a (10-10)-oriented RuAl6Si2 surface (P-62m) (11.7 Å thick film) was studied in HSE06 hybrid DFT (remark: doubtful), where its work function equals 3.76 eV.

a (101)-oriented Zr4NbGa3 surface (I4/mcm) (11.7 Å thick film) was studied in GGA-PBEsol, where its work function equals 3.77 eV.

Within GGA-PBEsol, the (11-20) surface of CoNiCu6 (P3m1) (6.2 Å film) is found to have a work function of 4.57 eV.

a (001)-oriented AuHgS surface (C2/m) (12.9 Å thick film) was studied in HSE06 hybrid DFT (remark: doubtful), where its work function equals 4.86 eV.

Within r2SCAN meta-GGA, a (100)-oriented film of TaVMo (~8 Å thick, indexed on the ordered crystal's axes, outermost V replaced by Nb) is found to have a work function of 3.99 eV.

a (100)-oriented CaPdMnGe2 surface (I-4m2) (4.1 Å thick film) was studied in PBEsol+SOC, where its work function equals 3.54 eV.

The (0001) surface of Sr2PtIn6 (P-3m1) (12.6 Å film) was studied in r2SCAN+SOC, where its work function equals 4.22 eV.

Cl substituting for Se (site 2 of 3) in a sheet of Mo2SSe3 (1 out of 18) was studied in HSE06 hybrid DFT (remark: doubtful: the k-mesh, or the interpolation on it, may be too coarse), where its work function equals 4.34 eV.

a (100)-oriented Ti3GaC surface (P4/mbm) (11.6 Å thick film) was studied in HISS, where its work function equals 2.64 eV.

Within v2-sregTM, a (110)-oriented Si3C2Ge surface (Pmn2_1) (8.9 Å thick film) is found to have a work function of 4.40 eV.

a (11-20)-oriented NiPtBi2 surface (P-3m1) (10.7 Å thick film) was studied in vdW-DF-C09, where its work function equals 4.25 eV.

Within HISS, the (100) surface of TiTa2Nb2 (C2/m) (6.7 Å film) is found to have a work function of 3.83 eV.

Within HSE06 hybrid DFT, a (10-11)-oriented MgZr2 surface (C2/m) (5.5 Å thick film) is found to have a work function of 3.48 eV.

A (100)-oriented film of LaTaGe (~8 Å thick, indexed on the ordered crystal's axes, outermost La replaced by Sc) was studied in HSE06 hybrid DFT, where its work function equals 4.24 eV.

a (010)-oriented AgAl3 surface (Pmmn) (4.0 Å thick film) was studied in GGA-PBEsol, where its work function equals 4.49 eV.

Within r2SCAN meta-GGA, the (11-20) surface of SrCaSi4 (P-3m1) (5.9 Å film) (remark: doubtful) is found to have a work function of 3.69 eV.

a (0001)-oriented Nb3Se4 surface (P6_3/m) (8.6 Å thick film) was studied in vdW-DF-C09, where its work function equals 4.26 eV.

Within HSE06 hybrid DFT, the (110) surface of Ba5Sr4Mg (P4/mmm) (9.2 Å film) is found to have a work function of 2.46 eV.

a (110)-oriented Y2ZnIn surface (Fm-3m) (10.3 Å thick film) was studied in r2SCAN+SOC, where its work function equals 3.71 eV.

Within GGA-PBEsol, the (110) surface of TaNi2Ga (Fm-3m) (10.4 Å film) is found to have a work function of 4.57 eV.

Within GGA-PBEsol, a (110)-oriented Ti2Nb3N5 surface (I4/mmm) (4.3 Å thick film) is found to have a work function of 3.07 eV.

A (100) film of BaZnAl3 (about 13 Å thick) was studied in GGA-PBEsol, where its work function equals 3.56 eV.

Within GGA-PBEsol, a (110)-oriented Ag2In3Bi surface (Fmm2) (9.9 Å thick film) is found to have a work function of 4.10 eV.

a (11-20)-oriented BaSrPtSi surface (R3m) (8.5 Å thick film) was studied in r2SCAN+SOC, where its work function equals 2.49 eV.

The (10-10) surface of La3IrNi2Zn3 (P-62m) (12.3 Å film) was studied in r2SCAN meta-GGA, where its work function equals 2.62 eV.

a (100)-oriented CrPtNi3 surface (C2/m) (6.3 Å thick film) was studied in r2SCAN+rVV10, where its work function equals 4.55 eV.

a (001)-oriented Pd8CuSi2 surface (Immm) (5.7 Å thick film) was studied in GGA-PBEsol, where its work function equals 5.25 eV.

Within r2SCAN+rVV10, a (110)-oriented TiRuFeGe surface (F-43m) (8.3 Å thick film) (remark: doubtful: the cells may be in different spin or electronic states, so their differences needn't come from the stated change) is found to have a work function of 4.40 eV.

a (100)-oriented La3Al2Sn2 surface (Immm) (11.0 Å thick film) was studied in GGA-PBEsol, where its work function equals 3.60 eV.

a (11-20)-oriented Pt2Ni3Sn4 surface (P3m1) (6.2 Å thick film) was studied in GGA-PBEsol, where its work function equals 4.63 eV.

a (10-10)-oriented Y3NiCu2Al3 surface (P-62m) (12.0 Å thick film) was studied in HSE06 hybrid DFT, where its work function equals 2.90 eV.

a (100)-oriented Pt2SnBi surface (Pmmn) (8.4 Å thick film) was studied in GGA-PBEsol, where its work function equals 4.47 eV.